Simulation summary

Ni substituting for Ru at the Σ3 (112)[1-10] symmetric tilt grain boundary in CsCl-type RuAl, substituting on the most compressed Ru site, one solute atom per 0.87 nm² by r2SCAN (remark: not checked against measurements; the host has moments that may be an artifact) -> segregation energy from a substitutional site in bulk RuAl (negative if bound) 0.26 eV